First-principles data

1. aqueous conversion of [Ga(C7H4O3)(H2O)4]⁺ (octahedral, singlet, ligand bound by 1 carboxyl O and 1 phenolic O) to [Ga(C7H5O3)(OH)(H2O)2]⁺ (trigonal bipyramidal, singlet, ligand bound by 1 carboxyl O and 1 phenolic O, protonated at carboxyl O), balanced by liquid water; ligand, in any protonation state: salicylate: ωB97M-V/SMD//B3LYP-D4 with no outer waters (remark: not checked against measurements) standard Gibbs energy change at 25 °C 15.3 kJ/mol
2. aqueous conversion of [Cu(C2H6O2)(H2O)2]⁺ (distorted T-shaped, singlet, ligand bound by 1 alcohol OH, protonated at alcohol O and coordinated alcohol O) to [Cu(C2H6O2)(H2O)]⁺ (T-shaped, singlet, ligand bound by 2 alcohol OH, protonated at coordinated alcohol O ×2), balanced by liquid water; ligand, in any protonation state: ethylene glycol: LC-ωPBE-D3(BJ)/SMD//B3LYP-D4 with no outer waters (remark: not checked against measurements) standard Gibbs energy change at 25 °C -8.3 kJ/mol